Simulation summary

compound & system & theory & remark & result \\
\hline
reaction AlH3(N(CH3)3)* → AlH2(N(CH3)3)* + H* on Al/Cu-terminated η2-CuAl(001) (axes b < c < a) & - & r2SCAN+rVV10//rev-vdW-DF2 & this method puts whole depositions too far uphill & reaction energy with each species adsorbed separately 0.43 eV \\
ferroelectric Pca2_1 ZrO2(111) film sandwiched between Ru(0001) electrodes under short-circuit conditions & 6 cation planes thick, hcp Ru strained to fit the film, abrupt single-domain model, polarization counted from cubic fluorite, with 1/2 H added for each outermost cation at its top interface, at the bottom electrode & TASK on r2SCAN+rVV10 geometries & the same calculation in r2SCAN+rVV10 missed its lab check; includes any change in the interface's bonding & ΔΦ_B for electrons (P away from electrode − P toward electrode) -0.25 eV \\